{"formula": "LuAuAl", "sg": "P-62m", "case": "r2SCAN structure", "xc": "r2SCAN + Boltzmann transport with a constant mean free path", "remark": "not checked against measurements", "relative resistivity change in a transverse magnetic field (orbital effect, averaged over three axes, B times mean free path of 100 T nm) [%]": 1.9, "relative resistivity change in a transverse magnetic field (orbital effect, averaged over three axes, B times mean free path of 1000 T nm) [%]": 41, "longitudinal orbital MR ratio [ρ(B) − ρ(0)]/ρ(0) at Bℓ = 100 T nm, three-axis mean [%]": 0.80, "longitudinal orbital MR ratio [ρ(B) − ρ(0)]/ρ(0) at Bℓ = 1000 T nm, three-axis mean [%]": 14}
{"formula": "gaseous GaMe(OMe)2", "case": "name: dimethoxo(methyl)gallium", "xc": "r2SCAN-D4//ωB97X-D3(BJ)", "remark": "not checked against measurements", "first vertical ionization energy [eV]": 9.02, "IP_ad (cation rearranges during geometry optimization) [eV]": 8.41, "adiabatic electron affinity (AEA) [eV]": 0.43, "vertical detachment energy of the anion [eV]": 1.47}
{"formula": "Cu_6 on a bare (110)-oriented rutile TiO2 substrate", "case": "lowest-energy 2D structure, lying flat", "xc": "r2SCAN+rVV10", "remark": "depends on the slab's thickness", "r_min(Cu-Cu) within the cluster [Å]": 2.33, "minimum distance to surface O atoms [Å]": 1.95, "total Bader charge of the cluster [e]": 1.70, "net spin magnetization of the cluster by Hirshfeld partitioning [μB]": 0.0, "energy to detach the cluster from the support with its shape held frozen (positive if bound) [eV]": 5.27}
{"formula": "the gas-phase dissociative electron attachment e⁻ + C2F5 → CF3CF + F⁻", "case": "parent molecule: pentafluoroethyl radical", "xc": "B2GP-PLYP-D3(BJ)//ωB97X-D3(BJ)", "remark": "not checked against measurements", "thermodynamic threshold energy at 0 K [eV]": 1.47}
{"formula": "tellurium-I", "case": "substitutional N", "xc": "DD-RSH-CAM", "distance between N and its nearest neighbor Te in the -1 charge state [Å]": 1.99, "distance of the N atom from the lattice site, charge -1 [Å]": 0.65}
{"formula": "non-crystalline SiO2 with 4.1 surface OH groups per square nanometer", "case": "reaction O-H* + MoCl5 → O-MoCl4* + HCl at a full inhibitor layer of dichlorodimethylsilane (bound by SiMe2Cl2 + H* → SiC2H6Cl* + HCl; 2.8 per nm²), less one molecule per cell,, 1.45 nm² of surface per supercell", "xc": "optB88-vdW//r2SCAN+rVV10", "remark": "not checked against measurements; one patch of a glass that a learned potential made; the slab has a lower form", "saddle-point energy relative to the isolated reactants [eV]": 0.08, "transition-state energy relative to the adsorbed state [eV]": 0.93, "change in transition-state energy due to the inhibitor (inhibited − uninhibited, most favorable site on each) [eV]": 0.70, "energy of the adsorbed products relative to the separated reactants [eV]": -0.55, "reaction energy including product desorption, relative to the separated reactants [eV]": -0.22}
{"formula": "the aqueous reaction H2O2 + Si(GeH3)(SiH3)2(SiH2OH) → H2O + Si(GeH3)(SiH3)2(OSiH2OH)", "case": "undissociated molecules at 1 mol/L in pure water, no explicit solvent", "xc": "ωB97M-V/SMD//B3LYP-D4", "remark": "checked against only a few measurements", "Gibbs free energy of reaction at 25 °C [kJ mol⁻¹]": -498.9, "electronic reaction energy ΔE [kJ mol⁻¹]": -515.3}
{"formula": "Si (silicon)", "case": "substitutional Se adjacent to a Si vacancy, total spin moment of 1 μB in the +1 charge state and 2 μB in the 0 charge state", "xc": "r²SCAN", "remark": "the spin is unsure; such values missed their lab check", "luminescence band width at 0 K for capture of an electron by the defect with charge +1 [eV]": 0.12}
{"formula": "bare Mo(110) slab", "case": "reaction MoCl5 → MoCl4* + Cl* at a full inhibitor layer of ethanethiol (bound by EtSH → C2H5S* + ½ H2; 5.9 per nm²), less one molecule per cell,, cell footprint 1.54 nm², gas pressure set to 10 Pa", "xc": "transition-state theory on r2SCAN+rVV10", "remark": "not checked against measurements; an unconfirmed saddle; the inhibitors move aside, over an unknown barrier; with estimated vibrations", "Arrhenius parameter Ea for the rate constant from the adsorbed state at 400 °C [eV]": 0.18, "log10(A / s⁻¹) for the reaction from the adsorbed state at 400 °C": 13.2, "log10 of the forward rate constant from the adsorbed state (s⁻¹) at 400 °C": 11.9, "base-10 logarithm of the reverse rate coefficient in s⁻¹ at 400 °C": 10.8, "log10(r_fwd / s⁻¹) per site at 400 °C, reverse reaction neglected": 4.1}
{"formula": "gaseous SiMeCl⁺", "case": "doublet, cation of: chloro(methyl)silicon", "xc": "ωB97X-D3(BJ)", "R_Si–C [Å]": 1.849, "R_Si–Cl [Å]": 1.965, "C–Si–Cl angle [deg]": 119}
{"formula": "hexagonal La2O3", "sg": "P-3m1", "case": "Zr on La's site, in its lowest form at each charge", "xc": "HSE06", "remark": "not checked against measurements", "ε(+1/-1) − E_VBM at ΔV/V = -1.5% (hydrostatic) [eV]": 4.838, "ε(+1/-1) − E_VBM at ΔV/V = +1.5% (hydrostatic) [eV]": 4.757, "CTL (+1/-1) referenced to the valence band edge, -2% in-plane biaxial strain on (001) [eV]": 4.870, "CTL (+1/-1) referenced to the valence band edge, +2% in-plane biaxial strain on (001) [eV]": 4.628, "CTL (+1/-1) from the valence band edge at -1% strain, [100] uniaxial loading, most favourable orientation [eV]": 4.783, "CTL (+1/-1) from the valence band edge at +1% strain, [100] uniaxial loading, most favourable orientation [eV]": 4.757}
{"formula": "amorphous InGaZnO4 of low density (5.53 g/cm³)", "case": "O atom (neighbours Zn at 1.96 Å (which has 4 O), In at 2.08 Å (4 O), In at 2.13 Å (5 O), In at 2.46 Å (5 O); 2.51 Å from the defect) at an O vacancy (charge +2; the missing O was bonded to 1 In, 1 Ga and 1 Zn; nearest metals Ga at 2.0 Å, Zn at 2.1 Å, In at 2.3 Å, Ga at 2.6 Å and Ga at 3.3 Å), 1 eV broadening, energy scale calibrated to ZnO's measured peak", "xc": "r2SCAN with a full core hole", "remark": "not checked against measurements; a learned potential made the glass; includes a lasting rearrangement of the glass", "absolute height of the 1st of 2 peaks in the oxygen K-edge absorption spectrum [Mb]": 0.93, "absolute height of the 2nd of 2 peaks in the oxygen K-edge absorption spectrum [Mb]": 0.40}
{"formula": "zb-Al0.67Sc0.33N with 12.5% of the cations replaced by Mg and 4.17% of the N sites left vacant for charge compensation", "case": "fully relaxed, single Al26Sc16Mg6N46 SQS", "xc": "r²SCAN", "remark": "the same calculation in HSE06 missed its lab check", "calculated E_gap (counting any defect levels) [eV]": 1.92}
{"formula": "NbO(O2)(OH)2(H2O)2⁻ (aq)", "case": "distorted pentagonal bipyramidal, singlet, ligand bound by 2 O; ligand, in any protonation state: peroxide", "xc": "ωB97M-V/SMD//B3LYP-D4 with no outer waters", "energy of the highest occupied molecular orbital [eV]": -8.924, "LUMO eigenvalue (state may have diffuse character) [eV]": 0.779, "solvation free energy (continuum model) [kJ mol⁻¹]": -394.3, "magnitude of the dipole moment with the center of mass as origin [D]": 13.94}
{"formula": "near-interface trivalent silicon (two Si back bonds, one O back bond), Al2O3 on Si(001)", "case": "0.6 Å into the Si from interface 2, the lower (001) face of Si against Al2O3, total charge +1, reaction: Si-H + H in a bond of the channel → bare Si + H2", "xc": "r2SCAN + transition-state theory with a kT/h prefactor", "remark": "one path at one site in one model; the same calculation in HSE06 missed its lab check", "base-10 logarithm of the zero-point-corrected forward rate in s⁻¹ at 125 °C": 1.4, "base-10 logarithm of the zero-point-corrected forward rate in s⁻¹ at 400 °C": 6.3, "log10 of the ZPE-corrected reverse rate constant in s⁻¹ at 125 °C": 2.2, "log10 of the ZPE-corrected reverse rate constant in s⁻¹ at 400 °C": 6.8}
{"formula": "H_i defect in amorphous In-Ga-Zn oxide, cation ratio In:Ga:Zn = 2:1:2", "case": "-1 charge state, H–Zn bond lengths 1.54 Å and 1.94 Å, shortest H···O distance 2.48 Å", "xc": "r²SCAN", "remark": "a learned potential made the glass; this method's wavenumbers just missed their lab check", "highest H vibrational frequency in the harmonic approximation [cm-1]": 1864, "net atomic charge of H from Bader analysis [e]": -0.41}